Computed values

Formula, Symmetry, System, Functional, Remark, Result
In2Sc3Mg, -, "film, in (10-10) orientation,, thickness ≈ 9 Å, indexed as {211} in the underlying cubic cell, Pb substituted for the outermost In", HSE06, -, calculated E_gap 0.00 eV
LaFI2, -, "Ba_La in a sheet, 1 of 9 replaced", PET-OMat-S+D3(BJ) (machine-learned potential), -, energy of substitution 1.08 eV
SnPt6Ba2Ge, C2/m, "Ge_i⁰, pure-element reservoirs, 30-atom supercell", r2SCAN, -, ΔE_f 0.23 eV
ZnMg4Ca2, R-3m, "(0001) surface, film 7.4 angstroms in thickness", LDA, -, specific surface energy 0.66 J/m^2
Ir4Pt5, I4/mmm, "(100) surface, 12.4 Å film", r2SCAN, -, mean distance to the closest neighbouring atom 2.647 Å; slab thickness between the outermost nuclei 10.81 Å; smallest interatomic separation 2.532 Å
MoSeTe, P-3m1, "neutral Se vacancy (site 2 of 2), 36-atom cell, from the pure elements", rVV10, -, ΔE_f 3.12 eV
In3P2O8, I-43d, -, HSE06, doubtful: it includes the strain energy of another functional's geometry, E_form -2.02 eV per atom
SnZn4La2Ge3, P-4m2, "V_Zn⁰ (site 3 of 3), 30-atom simulation cell", r2SCAN, -, density of states within about 0.4 eV of the Fermi energy 0.267 states/eV per atom
VInO4, -, "film, in (001) orientation,, thickness of about 7 Å, with substitution of the outermost O by Se", PBEsol, -, density of states within about 0.2 eV of the Fermi energy 0.395 states/eV per atom; spin polarization near the Fermi level 56.88 %
Al5Ir4Nb, P4/mmm, "Ge_Al (site 3 of 3), 1 of 20 replaced", PET-OMat-S (machine-learned potential), -, energy of substitution 2.35 eV
GeSiN2O, Pc, "P substituting for N (site 1 of 4), 1 in 16", HSE06, -, calculated largest E_g near the Fermi energy 3.491 eV; calculated energy gap between occupied and unoccupied states 3.491 eV
B-Ta2O5, -, "(0 0 1) surface, film 10.7 angstroms in thickness", SG4, doubtful: it includes the strain energy of another functional's geometry, specific surface energy 1.66 J/m^2
IrCaO3, R-3, "(0001) surface, film 4.8 angstroms in thickness", r2SCAN, -, mean distance to the closest neighbouring atom 2.048 Å; slab thickness between the outermost nuclei 3.520 Å; smallest interatomic separation 2.019 Å
Ru3NiAl6, Amm2, "(010) surface, 8.6 Å film", LDA, doubtful: it includes the strain energy of another functional's geometry, specific surface energy 2.18 J/m^2
cubic V2HfO7, Pa-3, "Lu_Hf, 1 of 4 replaced", r2SCAN, -, net μ_spin per cell 1 Bohr magnetons; largest on-site spin moment 0.062 Bohr magnetons
GaLa5Te8, I-4, "V_La⁰ (site 1 of 2), pure-element reservoirs, 28-atom supercell", PBEsol, -, ΔE_f 5.63 eV
Hf2MgC, P6_3/mmc, "Ag_Mg, 1 of 8 replaced", SOGGA, -, density of states within about 0.4 eV of the Fermi energy 0.642 states/eV per atom
GaIn3As2Sb2, C2/m, "(1 0 0) surface, film 20.1 angstroms in thickness", r2SCAN, -, vacuum work function 4.32 eV
Cd8Se5Te3, Pm, "Sb_Se (site 1 of 5), 1 of 10 replaced", N12, doubtful: it includes the strain energy of another functional's geometry, energy of substitution 2.06 eV
ZrTe, P-6m2, -, SOGGA11, -, density of states within about 0.4 eV of the Fermi energy 0.316 states/eV per atom
Ca2AsH, P4/nmm, "(1 0 0) surface, film 10.9 angstroms in thickness", LDA, -, ionization energy 3.16 eV
NbTaSi2P2, P4mm, "C_P (next to 4 Nb, 4 P and 1 Ta), 1 of 16 replaced", r2SCAN+SOC, -, density of states within about 0.4 eV of the Fermi energy 0.220 states/eV per atom
HgSbAs, R3m, -, PBEsol, without LO-TO splitting, highest optical phonon frequency at Γ 201 cm⁻¹
Sn2Ge7Si7, Pm, "P_Sn (next to 3 Ge and 1 Si), 1 of 4 replaced", r2SCAN+SOC, -, energy of substitution 0.14 eV